phonons alone in r2SCAN, at 300 K predicts that MoTc2Ti in Fm-3m has a mean free path of conduction electrons at room temperature with the r2SCAN meta-GGA of 22.7 nm. r²SCAN predicts that KMoNbO6 in Pmn2_1 has a density of 4.18 g/cm^3 and an E_coh per atom of 5.78 eV atom⁻¹. GGA-PBEsol gives Al5Ba5Pb in P-6m2 an ω_log of 10.6 meV, a clean-limit London penetration depth of 99 nm, a superconducting coherence length in the clean limit of 2804 nm and an electron–phonon coupling constant times mean square phonon energy of 96 meV². rev-vdW-DF2 predicts that Cl3Ge in R-3 has a mean atomic volume of 30 Å³ per atom.